Computed values

| formula | space group | case | method | remark | top zone-centre optical mode [cm⁻¹] |
|---|---|---|---|---|---|
| CsCaTlF4 | I4mm | - | r²SCAN | without LO-TO splitting | 421 |
| Sc2InGaN4 | Pm | on the lattice of Sc2InAlN4 | GGA-PBEsol | without LO-TO splitting | 660 |
| NiHf6Ge2 | P-62m | ε_[0001] = -0.5%, uniaxial | GGA-PBEsol | without LO-TO splitting | 226 |
| MgZr3P | Pm-3m | - | HSE | without LO-TO splitting | 516 |